Computed values

| Crystal | Space group | System | Method | Remark | Result |
|---|---|---|---|---|---|
| zinc-blende gallium monophosphide | F-43m, No. 216 | interstitial hydrogen, total magnetic moment 0 μB for q = +1 and 1 μB for q = 0, metastable configuration at q = 0 | r2SCAN | one charge is never the lowest (negative U); such values missed their lab check | lattice relaxation energy in charge state +1, starting from the relaxed structure of charge state 0 0.32 eV; Huang–Rhys factor in charge state +1, starting from the geometry of charge state 0 13; effective vibrational quantum ħΩ at charge +1 along the generalized coordinate Q between charge states +1 and 0 25 meV; lattice relaxation energy in charge state 0, starting from the relaxed structure of charge state +1 0.18 eV; Huang–Rhys factor in charge state 0, starting from the geometry of charge state +1 8.6; effective vibrational quantum ħΩ at charge 0 along the generalized coordinate Q between charge states +1 and 0 19 meV |
| diamond cubic Si | Fd-3m | Cd on Si's site, net spin 2 μB at charge 0 and 1 μB at charge -1 | HSE06 | the spin is unsure; such values missed their lab check | lattice relaxation energy in charge state 0, starting from the relaxed structure of charge state -1 0.11 eV; Huang–Rhys factor in charge state 0, starting from the geometry of charge state -1 6.1; effective vibrational quantum ħΩ at charge 0 along the generalized coordinate Q between charge states 0 and -1 19 meV; lattice relaxation energy in charge state -1, starting from the relaxed structure of charge state 0 0.13 eV; Huang–Rhys factor in charge state -1, starting from the geometry of charge state 0 6.2; effective vibrational quantum ħΩ at charge -1 along the generalized coordinate Q between charge states 0 and -1 22 meV |
| wurtzite gallium mononitride | - | interstitial tantalum, total magnetization (μB): 0 for q = +5, 1 for q = +4 | HISS | the same atoms are lower as another defect; an unsure charge correction; such values missed their lab check | lattice relaxation energy in charge state +5, starting from the relaxed structure of charge state +4 0.77 eV; Huang–Rhys factor in charge state +5, starting from the geometry of charge state +4 23; effective vibrational quantum ħΩ at charge +5 along the generalized coordinate Q between charge states +5 and +4 29 meV; lattice relaxation energy in charge state +4, starting from the relaxed structure of charge state +5 0.83 eV; Huang–Rhys factor in charge state +4, starting from the geometry of charge state +5 25; effective vibrational quantum ħΩ at charge +4 along the generalized coordinate Q between charge states +5 and +4 29 meV |
| monoclinic indium gallium zinc oxide | P2/m, No. 10 | vacancy–nitrogen defect pair (V_Zn–N_O), ordered cations, at the O site with nearest neighbours 2 Ga + 2 Zn (d_avg = 1.99 Å), spin moment 2 μB in the +1 charge state and 1 μB in the 0 charge state | DD-r2SCAN | one charge is never the lowest (negative U); such values missed their lab check | lattice relaxation energy in charge state +1, starting from the relaxed structure of charge state 0 1.46 eV; Huang–Rhys factor in charge state +1, starting from the geometry of charge state 0 40; effective vibrational quantum ħΩ at charge +1 along the generalized coordinate Q between charge states +1 and 0 33 meV; lattice relaxation energy in charge state 0, starting from the relaxed structure of charge state +1 1.52 eV; Huang–Rhys factor in charge state 0, starting from the geometry of charge state +1 39; effective vibrational quantum ħΩ at charge 0 along the generalized coordinate Q between charge states +1 and 0 36 meV |